Calculated properties

When a vacancy on an O site with N incorporated, near the interface of SiO2 on Si(001) (structure model 3) (located in Si, interface 1 at a distance of 0.3 Å) is calculated with TASK (remark: one site in one model; a metastable level in HSE06; the same calculation in HSE06 missed its lab check), the energy of the 0/-1 charge transition level above the valence-band maximum of silicon is 0.15 eV.